According to GGA-PBEsol, LaNiRuSi2 [I-4m2] has a B0 of 134 GPa. According to GGA-PBEsol, trigonal Fe₃Co₄Ge₂ [#164] has a B0 of 214 GPa. According to GGA-PBEsol, tetragonal Ta₃W₂Mo [#123] has a B0 of 257 GPa. At the GGA-PBEsol level, HfZr2Co3Zn3In3 [Imm2] shows a B0 of 140 GPa. According to GGA-PBEsol, trigonal Ca₂MgS₃ [#164] has a B0 of 67 GPa. At the PET-OMAD-S (machine-learned potential) level, cubic V₃Te [#223] shows a B0 of 183 GPa. According to GGA-PBEsol, orthorhombic Rh₂Sn₃Pb [#42] has a B0 of 118 GPa. According to GGA-PBEsol, Al7N2P5 [R3m] has a B0 of 100 GPa. According to WC, tetragonal CsSn₂F₅ [#139] has a B0 of 38 GPa. At the MACE-MPA-0 (machine-learned potential) level, rhombohedral BaPdNiGa [#160] shows a B0 of 50 GPa. As measured, PbCl2 (Pnma) has a bulk modulus of 28.94 GPa (orthorhombic, single crystal, 298 K, adiabatic, Hill average from single-crystal elastic constants, Brillouin scattering). At the GGA-PBEsol level, orthorhombic plumbous chloride shows a B0 of 28 GPa. According to PET-MAD-S 1.6 (machine-learned potential), CdZnGa4O8 [R3m] has a B0 of 180 GPa. At the GGA-PBEsol level, monoclinic WTaGeSi₃ [#8] shows a B0 of 202 GPa. According to PET-OMat-S (machine-learned potential), Sc2Ga3N5 [Imm2] has a B0 of 148 GPa. According to GGA-PBEsol, tetragonal Hf₄AlP [#97] has a B0 of 139 GPa. According to SevenNet-0 (machine-learned potential), tetragonal Pd₂PtCu [#123] has a B0 of 200 GPa.